We ran HSE12s on tetragonal AuHf5Pt4 [P4/mmm, tetragonal] (cell parameters taken from Ti5Pt4Au) and found that its density of states N(E) averaged over approximately E_F ± 0.2 eV is 0.579 states/eV per atom.

When hexagonal AlGaPt2Zr2 [P-6m2, hexagonal] (+6.75% shear deformation between [1-100] and [0001]) is calculated with HSE, the density of states N(E) averaged over approximately E_F ± 0.2 eV is 0.466 states/eV per atom.

We ran rev-vdW-DF2 on monoclinic GeSn3W2 [Cm, monoclinic] (+2.25% shear deformation between [010] and [001]) and found that its density of states N(E) averaged over approximately E_F ± 0.2 eV is 0.299 states/eV per atom.

We ran GGA-PBEsol on orthorhombic GeHf2Si3 [Amm2, orthorhombic] and found that its density of states N(E) averaged over approximately E_F ± 0.2 eV is 0.246 states/eV per atom.